First-principles data

PtTeSe (space group P3m1)
functional: r2SCAN+rVV10
reflectivity at 450 nm: 62 %
reflectivity at 550 nm: 58 %
reflectivity at 633 nm: 56 %
reflectivity at 650 nm: 55 %

MgTa6C3S6 (space group C2/m)
functional: r2SCAN meta-GGA
reflectivity at 450 nm: 36 %
reflectivity at 550 nm: 28 %
reflectivity at 633 nm: 25 %
reflectivity at 650 nm: 25 %

intermetallic Hf2TiNi2 (space group Immm)
functional: r2SCAN meta-GGA
reflectivity at 450 nm: 53 %
reflectivity at 550 nm: 58 %
reflectivity at 633 nm: 62 %
reflectivity at 650 nm: 61 %

LaMn2Ir3 (space group P6/mmm)
functional: r2SCAN meta-GGA
reflectivity at 450 nm: 55 %
reflectivity at 550 nm: 62 %
reflectivity at 633 nm: 63 %
reflectivity at 650 nm: 64 %

intermetallic Hf6PdSn2 (space group P-62m)
functional: r2SCAN meta-GGA
reflectivity at 450 nm: 48 %
reflectivity at 550 nm: 52 %
reflectivity at 633 nm: 56 %
reflectivity at 650 nm: 57 %

Nb4GeC2 (space group Cmcm)
functional: r2SCAN meta-GGA
reflectivity at 450 nm: 50 %
reflectivity at 550 nm: 55 %
reflectivity at 633 nm: 58 %
reflectivity at 650 nm: 58 %

Sr2Pd3AgAl4 (space group P-4m2)
functional: r2SCAN meta-GGA
reflectivity at 450 nm: 65 %
reflectivity at 550 nm: 73 %
reflectivity at 633 nm: 71 %
reflectivity at 650 nm: 71 %

BaPt2SnSb (barium platinum tin antimonide) (space group P4/nmm)
functional: r2SCAN meta-GGA
reflectivity at 450 nm: 35 %
reflectivity at 550 nm: 55 %
reflectivity at 633 nm: 58 %
reflectivity at 650 nm: 59 %

Er3NiSi3 (space group C2/m)
functional: r2SCAN meta-GGA
reflectivity at 450 nm: 42 %
reflectivity at 550 nm: 44 %
reflectivity at 633 nm: 42 %
reflectivity at 650 nm: 43 %

PtSbSe (space group P3m1)
functional: r2SCAN meta-GGA
reflectivity at 450 nm: 61 %
reflectivity at 550 nm: 65 %
reflectivity at 633 nm: 59 %
reflectivity at 650 nm: 59 %

ZnAl2 (space group Pnma)
functional: r2SCAN meta-GGA
reflectivity at 450 nm: 87 %
reflectivity at 550 nm: 85 %
reflectivity at 633 nm: 79 %
reflectivity at 650 nm: 77 %

Ag4Ga (space group Fdd2)
functional: r2SCAN meta-GGA
reflectivity at 450 nm: 71 %
reflectivity at 550 nm: 77 %
reflectivity at 633 nm: 76 %
reflectivity at 650 nm: 76 %

Nb5Al2Sb (niobium aluminum antimonide) (space group I4/mcm)
functional: r2SCAN meta-GGA
reflectivity at 450 nm: 51 %
reflectivity at 550 nm: 51 %
reflectivity at 633 nm: 52 %
reflectivity at 650 nm: 52 %

Sr2Rh2Ge (strontium rhodium germanide) (space group Fdd2)
functional: r2SCAN meta-GGA
reflectivity at 450 nm: 44 %
reflectivity at 550 nm: 45 %
reflectivity at 633 nm: 49 %
reflectivity at 650 nm: 50 %

intermetallic Sc4PdAgZn2 (space group R-3m)
functional: r2SCAN meta-GGA
reflectivity at 450 nm: 37 %
reflectivity at 550 nm: 36 %
reflectivity at 633 nm: 44 %
reflectivity at 650 nm: 46 %

Mg6PdAu5 (space group Immm)
functional: r2SCAN meta-GGA
reflectivity at 450 nm: 83 %
reflectivity at 550 nm: 85 %
reflectivity at 633 nm: 83 %
reflectivity at 650 nm: 83 %

Pd4Pt4Sb (space group I4/mmm)
functional: r2SCAN meta-GGA
reflectivity at 450 nm: 62 %
reflectivity at 550 nm: 67 %
reflectivity at 633 nm: 68 %
reflectivity at 650 nm: 68 %

NdFe4Al8 (space group I4/mmm)
functional: r2SCAN meta-GGA
reflectivity at 450 nm: 48 %
reflectivity at 550 nm: 48 %
reflectivity at 633 nm: 53 %
reflectivity at 650 nm: 53 %

intermetallic Pd3Au2Sn2 (space group R-3m)
functional: r2SCAN meta-GGA
reflectivity at 450 nm: 52 %
reflectivity at 550 nm: 56 %
reflectivity at 633 nm: 54 %
reflectivity at 650 nm: 55 %

intermetallic Mg4AgGa (space group C2/m)
functional: r2SCAN meta-GGA
reflectivity at 450 nm: 84 %
reflectivity at 550 nm: 83 %
reflectivity at 633 nm: 83 %
reflectivity at 650 nm: 83 %

intermetallic WCr3 (space group Fm-3m)
functional: r2SCAN meta-GGA
reflectivity at 450 nm: 61 %
reflectivity at 550 nm: 58 %
reflectivity at 633 nm: 61 %
reflectivity at 650 nm: 61 %

MgSc2Hf3N6 (magnesium scandium hafnium nitride) (space group C2/m)
functional: r2SCAN meta-GGA
reflectivity at 450 nm: 12 %
reflectivity at 550 nm: 3 %
reflectivity at 633 nm: 59 %
reflectivity at 650 nm: 66 %

Ni2SbTe (space group Pbcm)
functional: r2SCAN meta-GGA
reflectivity at 450 nm: 38 %
reflectivity at 550 nm: 58 %
reflectivity at 633 nm: 67 %
reflectivity at 650 nm: 69 %

intermetallic BaAgAu2Ga2 (space group P-3m1)
functional: r2SCAN meta-GGA
reflectivity at 450 nm: 49 %
reflectivity at 550 nm: 52 %
reflectivity at 633 nm: 66 %
reflectivity at 650 nm: 68 %

LuNbB4 (space group P6/mmm)
functional: r2SCAN meta-GGA
reflectivity at 450 nm: 49 %
reflectivity at 550 nm: 52 %
reflectivity at 633 nm: 54 %
reflectivity at 650 nm: 54 %

intermetallic Pt5Cu7 (space group C222)
functional: r2SCAN meta-GGA
reflectivity at 450 nm: 61 %
reflectivity at 550 nm: 66 %
reflectivity at 633 nm: 69 %
reflectivity at 650 nm: 70 %

Ba2VSe5 (barium vanadium selenide) (space group Cm)
functional: r2SCAN+rVV10
reflectivity at 450 nm: 32 %
reflectivity at 550 nm: 33 %
reflectivity at 633 nm: 30 %
reflectivity at 650 nm: 30 %

La2Cu2SnGe (lanthanum copper tin germanide) (space group P-6m2)
functional: r2SCAN meta-GGA
reflectivity at 450 nm: 40 %
reflectivity at 550 nm: 42 %
reflectivity at 633 nm: 47 %
reflectivity at 650 nm: 48 %

Pt7Ge2B2 (space group Cmmm)
functional: r2SCAN meta-GGA
reflectivity at 450 nm: 54 %
reflectivity at 550 nm: 58 %
reflectivity at 633 nm: 58 %
reflectivity at 650 nm: 58 %

Ti3Al5 (space group Pmmm)
functional: r2SCAN meta-GGA
reflectivity at 450 nm: 50 %
reflectivity at 550 nm: 53 %
reflectivity at 633 nm: 55 %
reflectivity at 650 nm: 55 %

In3Se4 (indium selenide) (space group C2/m)
functional: r2SCAN+rVV10
reflectivity at 450 nm: 32 %
reflectivity at 550 nm: 34 %
reflectivity at 633 nm: 30 %
reflectivity at 650 nm: 29 %

Zr4GaC2As (space group P-6m2)
functional: r2SCAN meta-GGA
reflectivity at 450 nm: 43 %
reflectivity at 550 nm: 44 %
reflectivity at 633 nm: 44 %
reflectivity at 650 nm: 44 %